First-principles data

Within r2SCAN+rVV10, VSi2N4 [P63/mmc] (temperature: 300) is found to have a τ_4ph⁻¹/τ_tot⁻¹ for heat-carrying modes (r2SCAN-BTE, T = 300 K) of 1.3 % and a mean free path above which phonons carry half of the heat at 300 K (Boltzmann transport, r²SCAN) of 105.9 nm.